DFT results

- LaYO3 (P3m1), +3% biaxial strain in the (0001) plane: vdW-DF-cx energy difference ΔE with respect to the unstrained lattice 19.77 meV per atom, half-trace of the in-plane stress tensor (compression negative) 6.792 GPa